Calculated properties

* monoclinic Mo2Hg2O7 [P2/c, #13], vanadium replacing molybdenum, on 1 of 8 sublattice sites: HSE06 calculated E_LUMO − E_HOMO 0.000 eV
* CoC4N2H4Cl2, P_C in a sheet, on 1 of 8 sublattice sites: r2SCAN+rVV10 total spin moment per cell 3 Bohr magnetons, largest local magnetic moment (spin contribution) 1.073 Bohr magnetons
* tetragonal CuNi2W [P4/mmm, #123]: PBEsol Θ_D (elastic) 397.9 K
* tetragonal Ir4NbY2Si3 [P-4m2, #115], As_Si (5-fold site), on 1 of 12 sublattice sites: PBEsol density of states within about 0.4 eV of the Fermi energy 0.573 states/eV per atom
* tetragonal CuCoMo2Nb2Ti2 [P-4m2, #115]: MACE-MPA-0 (machine-learned potential) enthalpy of mixing ΔH_mix from the F-43m end members TiNbMoCo and TiNbMoCu 9.024 meV atom⁻¹
* monoclinic ordered Ga0.5Al0.25In0.25Se0.5S0.5 [Cm, #8]: r2SCAN+D3(BJ) directional harmonic mean hole mass ⟨1/m_h*⟩⁻¹ 0.384 m₀
* orthorhombic CaSr2Ba3 [Cmmm, #65], (100) surface, slab thickness = 9.9 Å: optB88-vdW (remark: doubtful: it includes the strain energy of another functional's geometry) surface energy per unit area 0.39 J/m²
* IrV2C, thin (11-20)-oriented layer, slab thickness of about 7 Å, indexed in the ordered cell, Ir atoms nearest the surface replaced with Ru: r2SCAN density of states within about 0.2 eV of the Fermi energy 0.777 states/eV per atom